Pb5S2SeTe2 [I4mm], at 6 GPa / TM / volume: 27.1 Å³ per atom
CaAuAs [I41md] / PBEsol / formation energy: -0.81 eV per atom
SrPbZnSb2 [Cmc21] / LDA / density of states within about 0.2 eV of the Fermi level: 0.076 states/eV per atom
Ca₅In [#12] / HSEsol / calculated band gap: 0.00 eV
GeSiC [#46], at 6 GPa / r²SCAN / calculated band gap: 0.00 eV
C₂H₉N₄O₄As [#9] / r²SCAN+D3(BJ) / calculated smallest direct gap: 5.408 eV
Ta₃Ti₂W₃ [#71], -1.6% uniaxial strain along [001] / r²SCAN+SOC / density of states within about 0.2 eV of the Fermi level: 1.000 states/eV per atom
Cd3HgZn4S8 [R3m] / HSE06 / calculated band gap: 1.80 eV